Calculated properties

formula & symmetry & case & theory & remark & result \\
\hline
Dy9S8F11 & P63/mmc & - & an independent-particle absorption spectrum (r2SCAN+rVV10, shifted to HSE06's gap) & 4f levels left out & calculated height of the onset of absorption above the band gap 0.02 eV; birefringence at 589 nm 0.005; refractive index at 589 nm 2.28 \\
ScAsSe3 & P63/m & carriers: electrons & HSE06 with spin-orbit coupling where it matters, at 300 K & - & density-of-states mass of the electrons in HSE06 1.80 mₑ \\